First-principles data

GaN, Si substitutional on Ga, Si doping level: 12.5% by PBE+D3(BJ) => calculated widest DOS gap near the Fermi level E_F 1.812 eV, calculated occupied-unoccupied gap 0.000 eV [experiment: undoped GaN (P63mc): band gap 3.44 eV (direct)]
half-Heusler TiPtGe (F-43m), neutral Ti self-interstitial, 48 atoms per supercell by HSEsol (remark: doubtful) => calculated widest DOS gap near the Fermi level E_F 0.870 eV